crystal, symmetry, case, theory, D(E) averaged from about 0.4 eV below to about 0.4 eV above EF [states/eV per atom]
ZnAg2Ca2, C2/m, -, optB88-vdW, 0.534
Pd3Ag2Sn, P2/m, "In substituting for Pd (next to 6 Ag, 4 Pd and 2 Sn), 1 in 12", vdW-DF2, 0.367